Computed values

AgBO2 [I-42d] was studied in WC, where its volume equals 9 Å³ per atom.

orthorhombic Rh5Ti [No. 65] was studied in r²SCAN, where its volume equals 14 Å³ per atom.

cubic AsBaK [No. 216] was studied in GGA-PBEsol, where its volume equals 38 Å³ per atom.

Within r²SCAN, hexagonal C2SnV4Zn [No. 187] is found to have a volume of 13 Å³ per atom.

Within MACE-MPA-0+D3(BJ) (machine-learned potential), trigonal BTe [No. 164] (remark: doubtful: it relaxed to a cell whose proportions differ from the given one's by over 8%) is found to have a volume of 19 Å³ per atom.

CdInGaSnAs4 [I-4] was studied in GGA-PBEsol, where its volume equals 27 Å³ per atom.

Cs2KMoBr6 [Fm-3m] was studied in r²SCAN, where its volume equals 37 Å³ per atom.

Within r²SCAN, trigonal MgS3Se3Zn5 [No. 156] (+2.4% biaxial strain parallel to (0001)) is found to have a volume of 22 Å³ per atom.

Within PET-OMat-S (machine-learned potential), hexagonal Co6LiP4 [No. 187] is found to have a volume of 11 Å³ per atom.

monoclinic Cd2HgPbSTe3 [No. 6] was studied in PET-OMAD-S (machine-learned potential), where its volume equals 34 Å³ per atom.

monoclinic RuTaW2 [No. 6] was studied in PET-OMAD-S (machine-learned potential), where its volume equals 16 Å³ per atom.

orthorhombic C4Si3Ti [No. 25] (+0.5% biaxial strain parallel to (001)) was studied in LDA, where its volume equals 11 Å³ per atom.